DFT results

r2SCAN predicts that CsLaSeTe (R3m) has a harmonic mean of the directional hole effective masses of 0.625 mₑ. HLE17 predicts that Ge2BiNbO6 (R3, #146) (on the lattice of Sn2BiNbO6) has a harmonic mean of the directional hole effective masses of 0.963 mₑ. PBEsol predicts that Sr2La2ZnW2O12 (R-3m, #166) (remark: doubtful) has a harmonic mean of the directional hole effective masses of 1.356 mₑ. PBEsol gives CsRb3Cd4O2Se4 (P1, #1) a harmonic mean of the directional hole effective masses of 0.559 mₑ. PBEsol gives AgCuZnSiS4 (I-4, #82) a harmonic mean of the directional hole effective masses of 0.461 mₑ. r2SCAN predicts that SrGeTe2 (P4/mmm, #123) (on the lattice of CaGeTe2) (remark: doubtful) has a harmonic mean of the directional hole effective masses of 0.090 mₑ. PBEsol predicts that Ba2SrSn2O7 (I4/mmm) (at 5 GPa) (remark: doubtful) has a harmonic mean of the directional hole effective masses of 2.783 mₑ. TASK predicts that ZnTlGaSe2Te2 (C2, #5) has a harmonic mean of the directional hole effective masses of 0.254 mₑ. TASK gives Ag2MgSiO4 (I-4, #82) (at 2 GPa) (remark: doubtful) a harmonic mean of the directional hole effective masses of 2.440 mₑ. SCAN gives La2TaNbO8 (C2, #5) (remark: doubtful) a harmonic mean of the directional hole effective masses of 1.933 mₑ. r2SCAN gives double perovskite Ba2ZnMoO6 (remark: doubtful: two programs disagree under PBEsol) a harmonic mean of the directional hole effective masses of 0.866 mₑ. LDA gives K3Na2AuO2Te (P-4m2, #115) (+2% biaxial strain in the (001) plane) a harmonic mean of the directional hole effective masses of 1.272 mₑ, an E(ε) − E(0) of 3.802 meV per atom and a mean in-plane stress (negative in compression) of 1.171 GPa. r2SCAN predicts that As2TeO6 (Cmce, #64) has a harmonic mean of the directional hole effective masses of 2.464 mₑ and a median photon energy hν for optical transitions of 8.147 eV. LDA predicts that nitrogen (P63/mmc, #194) (+2% biaxial strain in the (0001) plane) has a harmonic mean of the directional hole effective masses of 2.357 mₑ, an E(ε) − E(0) of -0.113 meV per atom and a mean in-plane stress (negative in compression) of 0.107 GPa. AK13 gives HgCd3Se2Te2 (R3m, #160) a harmonic mean of the directional hole effective masses of 0.285 mₑ. r²SCAN+D3(BJ) predicts that In2Te2ClBr (Cm, #8) has a harmonic mean of the directional hole effective masses of 1.272 mₑ.